First-principles data

compound	space group	system	method	remark	result	expt.
Ga3Al2NP4	R3m	-	PET-OMat-S (machine-learned potential)	without LO-TO splitting	highest zone-center phonon 675 cm-1	-
CuAl3(010) slab	R-3m	t_film = 7.0 Å	GGA-PBEsol	-	computed band gap 0.00 eV	-
PaPt3	P63/mmc	-	MACE-MPA-0 (machine-learned potential)	-	volume 18.2 Å³/atom	-
TiTaGe2Si2	F222	-	MS2	-	density of states within about 0.4 eV of the Fermi level 0.296 states/eV per atom	-
wurtzite CdTe(11-20) slab	-	t_film = 7.0 Å	GGA-PBE	-	ionization potential 5.49 eV	CdTe (F-43m): ionisation energy = 5.8 eV
Al3In3Ga2P2As6	Pm	-	RPBE+D3	-	electron effective mass 0.08 m_e	-
In5NP2As2(11-20) slab	R3m	t_film = 6.2 Å	GGA-PBE	-	computed smallest direct gap 0.690 eV	-
FeCo3	C2/c	(001) surface, 4.0 Å film	MACE-MPA-0 (machine-learned potential)	-	surface energy 2.02 J/m2	-
TiMoAl4	Amm2	substitutional zinc impurity at the aluminum site (Zn_Al) (site 3 of 4), sublattice concentration 1/24	GGA-PBEsol	-	density of states within about 0.4 eV of the Fermi level 0.597 states/eV per atom	-
CdZnS2	P3m1	(11-20) surface, 9.8 Å film	PBE+D3	doubtful: it includes the strain energy of another functional's geometry	surface energy 0.62 J/m2	-
CsTlClBr	P4mm	substitutional lead impurity at the thallium site (Pb_Tl), sublattice concentration 1/8	DFT-LDA	doubtful	substitution energy 1.44 eV	-
NiAs-type SnCu	P63/mmc	(11-20) surface, 8.2 Å film	MACE-MPA-0 (machine-learned potential)	-	surface energy 0.68 J/m2	-
BaSrCd2	Fm-3m	-	LAK	-	volume 38.5 Å³/atom	-
Li2MgZrO4(100) slab	I-4m2	t_film = 4.2 Å	r²SCAN	-	mean distance to the nearest neighbour 2.046 Å; distance between the film's outermost nuclei 2.392 Å; shortest distance between two atoms 1.948 Å	-
Si	-	carbon substitutional (C_Si), sublattice concentration 1/54	PET-OMat-S (machine-learned potential)	-	substitution energy 1.48 eV	-
Al4GeO8(001) slab	C2/m	t_film = 7.6 Å	GGA-PBE	-	surface energy 1.27 J/m2	-